{"formula": "MoGaAs (molybdenum gallium arsenide)", "sg": "Fmm2", "case": "neutral Mo-on-As antisite defect (Mo(As)), under +0.8% of biaxial strain in the (110) plane, 27-atom cell", "xc": "GGA-PBEsol", "average outward movement of the atoms coordinating the defect site [Å]": -0.006, "maximum atomic displacement in the host lattice [Å]": 0.060}
{"formula": "Al5AsGaSb5", "sg": "Pm", "xc": "mBJ", "mh* (harmonic average over directions) [m_0]": 0.219}
{"formula": "GeSb2Se4", "sg": "R3m", "xc": "rev-vdW-DF2", "elastic stiffness c44 [GPa]": 28.44, "VRH Poisson's ratio": 0.239}
{"formula": "ordered Zr0.25Ti0.75O2", "sg": "Pm", "case": "neutral interstitial Zr (Zr(i)), 24-atom cell, from the pure elements", "xc": "MACE-MPA-0 (machine-learned potential)", "remark": "doubtful", "formation energy E_f [eV]": 0.87}
{"formula": "WTiN2", "sg": "P-3m1", "case": "(10-10) surface, 7.4 Å film", "xc": "GGA-PBE", "E_vac − EF [eV]": 4.28}
{"formula": "BiSb3Se4Te2", "sg": "Pm", "case": "two-dimensional structure, 1 layer", "xc": "PBE+D3(BJ)", "cleavage energy [J/m2]": 0.41}
{"formula": "hcp Ag", "case": "(0001) surface plane, 14.1 Å film", "xc": "LDA", "density of states within about 0.2 eV of the Fermi energy [states/eV per atom]": 0.291}
{"formula": "CrSb2 (chromium antimonide)", "sg": "Pnnm", "case": "(010) surface plane, 3.4 Å film", "xc": "GGA-PBE", "remark": "not the ground state", "density of states within about 0.2 eV of the Fermi energy [states/eV per atom]": 1.026, "degree of spin polarisation around EF [%]": 7.00, "highest spin magnetic moment among all atomic sites [Bohr magnetons]": 3.700}
{"formula": "NbTaTi2Si4 (niobium tantalum titanium silicide)", "sg": "Pmmm", "xc": "r²SCAN", "a [Å]": 3.564, "cell length b [Å]": 4.512, "lattice parameter c [Å]": 7.513}
{"formula": "GeO6S2", "sg": "P2_1/c", "xc": "r²SCAN", "enthalpy of formation [eV atom⁻¹]": -1.36}
{"formula": "YScAl4N6", "sg": "Cm", "case": "C substituting for N (next to 2 Al), 8.33% C", "xc": "PBEsol0", "remark": "doubtful", "theoretical width of the largest electronic gap close to EF [eV]": 2.038}
{"formula": "AlAsGaSb", "sg": "P3m1", "case": "Cd replacing Al (Cd(Al)), 1 in 9", "xc": "GGA-PBEsol", "remark": "doubtful", "net spin magnetic moment per cell [Bohr magnetons]": 0.002, "highest spin magnetic moment among all atomic sites [Bohr magnetons]": 0.000}